First-principles data

crystal; system; theory; remark; work function of the unfunctionalized surface [eV]
clean Ti(0001); ordered monolayer of the carboxylic acid C9H18O2 (R-COOH → RCOO* + ½ H2, R = octyl), 4.49 molecules per nm², 1 per cell; BEEF-vdW on rev-vdW-DF2 geometries; "not checked against measurements; r2SCAN+rVV10's magnetism here may be an artefact"; 4.54
clean Al(111); ordered monolayer of C6H6O (R-OH → RO* + ½ H2, R = phenyl), 4.15 molecules per nm², 2 per cell; rev-vdW-DF2; not checked against measurements; 4.23
bare Ta(110); ordered monolayer of the thiol C7H8S (R-SH → RS* + ½ H2, R = benzyl), 4.35 molecules per nm², 2 per cell; r²SCAN+rVV10 on rev-vdW-DF2 geometries; not checked against measurements; 5.01
bare Rh(111); ordered monolayer of C6H6O (R-OH → RO* + ½ H2, R = phenyl), 4.02 molecules per nm², 2 per cell; r²SCAN+rVV10 on rev-vdW-DF2 geometries; not checked against measurements; 5.24
clean Ir(111); ordered monolayer of the alkyne C10H18 (R-C≡CH → RCC* + ½ H2, R = octyl), 3.93 molecules per nm², 1 per cell; BEEF-vdW on rev-vdW-DF2 geometries; not checked against measurements; 5.72
clean Cu(100); ordered monolayer of the thiol C11H25NS (R-SH → RS* + ½ H2, R = 11-aminoundecyl), 5.26 molecules per nm², 2 per cell; BEEF-vdW on rev-vdW-DF2 geometries; not checked against measurements; 4.74
bare RuO2(110) surface; ordered monolayer of the alcohol C4H10O (R-OH → RO* + H*, R = butyl, H* on a surface anion), 5.1 molecules per nm², 2 per cell; r²SCAN+rVV10 on rev-vdW-DF2 geometries; "not checked against measurements; r2SCAN+rVV10's magnetism here may be an artefact"; 5.61
bare Ni(111); ordered monolayer of the phosphonic acid C12H27O3P (R-PO(OH)2 → RPO3* + H2, R = dodecyl), 3.21 molecules per nm², 1 per cell; optB88-vdW on rev-vdW-DF2 geometries; "not checked against measurements; noisy by about 0.05 eV"; 5.38
clean θ-TaN(0001) slab terminated in Ta; ordered monolayer of the phosphonic acid C10H6F17O3P (R-PO(OH)2 → RPO3H* + ½ H2, R = 1H,1H,2H,2H-perfluorodecyl), 3.84 molecules per nm², 2 per cell; optB88-vdW on rev-vdW-DF2 geometries; "not checked against measurements; noisy by about 0.05 eV"; 5.26